Calculated properties

We ran GW (G0W0 from PBE) on tetragonal LiBGeO₄ in I4̄ (+1% biaxial strain in the (110) plane) and found that its calculated electronic band gap is 7.44 eV.